1. bcc V, substitutional Ti, 3.12% Ti: r²SCAN+D3(BJ) electronic DOS in a window of about ±0.4 eV centered on the Fermi energy 1.558 states/eV per atom
2. triclinic Sn7Ge3Si4 (P1), neutral vacancy on the Ge sublattice (site 1 of 3), 42-atom cell: DFT-HSE06 (remark: doubtful: a label or description may not fit the structure that was computed) electronic DOS in a window of about ±0.4 eV centered on the Fermi energy 0.181 states/eV per atom
3. tetragonal GaSiTe4 (I-4), Ge incorporated on the Ga sublattice, 1 in 8: DFT-PBEsol electronic DOS in a window of about ±0.4 eV centered on the Fermi energy 0.522 states/eV per atom
4. orthorhombic La3Ru (Pnma), Co incorporated on the Ru sublattice, 1 in 8: DFT-PBEsol electronic DOS in a window of about ±0.4 eV centered on the Fermi energy 1.151 states/eV per atom